DFT results

Crystal  Symmetry  Method  Remark  E_form [eV/atom]  measured
YGa2N3  P21/m  r²SCAN  -  -0.7  -
ordered YSc₀.₅Al₀.₅N₂  P2/m  PET-MAD-S 1.6 (machine-learned potential)  -  -1.7  -
CaTaNb2O6  Amm2  GGA-PBE  -  -2.3  -
ordered CaSiS₁.₅Te₁.₅  C2/m  PET-OMAD-S (machine-learned potential)  doubtful: it includes the strain energy of another functional's geometry  -0.8  -
Ge6 Si5 Sn1  P3m1  GGA-PBE  -  0.1  -
Ge1 Ir6 Si2  P6̄  GGA-PBE  -  -0.2  -
Heusler Co₂FeIn  -  SevenNet-0 (machine-learned potential)  -  0.0  -
Sc2GaAlN4  I4/mmm  GGA-PBEsol  -  -1.3  -
FePtSb  P-62m  AM05  doubtful: it includes the strain energy of another functional's geometry  0.2  -
Nb1 O4 Zr1  P4̄m2  LAK  doubtful: it includes the strain energy of another functional's geometry  -3.2  -
ordered Hf₀.₈Ti₀.₂Si  Immm  GGA-PBEsol  -  -0.6  -
Co3 Ru3 Ta1 Ti1  P4mm  SCAN  doubtful: it includes the strain energy of another functional's geometry  -0.2  -
Co1 Si4 Ti2 W1  Pm  MACE-MPA-0 (machine-learned potential)  -  -0.4  -
ordered Hf₁.₅Ti₁.₅C₂  P3m1  WC  -  -0.8  -
Bi1 P1 Sn1 Zn1  Pmm2  GGA-PBEsol  -  0.1  -
N5 Ta4 V1  P6̄m2  GGA-PBE  doubtful: it includes the strain energy of another functional's geometry  -1.1  -
ordered InTe₀.₅S₀.₅  Ima2  WC  doubtful: it includes the strain energy of another functional's geometry  -0.3  -
Bi2 Mg1 O6 Ti1  R3  LDA  -  -2.5  -
Pb3ZrSn2O9  Pmm2  r²SCAN  -  -1.9  -
F4 Ni1 Sn1  C2/c  PBE+U  -  -2.4  -
Al1 Mn2 P1  P2₁  PET-OMat-S (machine-learned potential)  -  -0.4  -
Br2 Mn1 O2 Ti1  Pmm2  r²SCAN  doubtful: it includes the strain energy of another functional's geometry  -2.2  -
Ge3N4  P31c  PW91  doubtful: it includes the strain energy of another functional's geometry  0.0  Ge3N4 (phase not stated): formation enthalpy = -65.3 kJ/mol (298 K)
Co2 Cr2 Mn1 O8  C2/m  PBE+U  -  -1.8  -